{"compound": "CeZrGe2O8", "space_group": "I-4m2, #119", "method": "r2SCAN", "average Bader volume per Ce atom [Å3]": 14.4, "average Bader volume per Zr atom [Å3]": 10.0, "average Bader volume per Ge atom [Å3]": 8.0, "average Bader volume per O atom [Å3]": 13.9}
{"compound": "C14H18ClCuN4S2", "space_group": "P-1, #2", "method": "r²SCAN+rVV10", "average Bader volume per N atom [Å3]": 15.1, "average Bader volume per H atom [Å3]": 5.6, "average Bader volume per Cu atom [Å3]": 14.3, "average Bader volume per C atom [Å3]": 10.2, "average Bader volume per S atom [Å3]": 28.2, "average Bader volume per Cl atom [Å3]": 31.6}